DFT results

| Compound | System | Method | Remark | C_Q (e²qQ/h) of ¹⁷O [MHz] |
|---|---|---|---|---|
| amorphous InGaZnO4 | O atom (bonded to 2 Ga and 1 Zn; 1.68 Å from the defect) at interstitial H (charge -1; as a hydroxyl; nearest metals Zn at 2.6 Å, Ga at 2.7 Å, In at 2.7 Å, Zn at 2.8 Å and Ga at 2.8 Å) | LAK on r²SCAN geometries | such values missed their lab check; a learned potential made the glass; metals trap two of the electrons, and in HSE06 such forms are almost never as stable as charge +1 | 3.76 |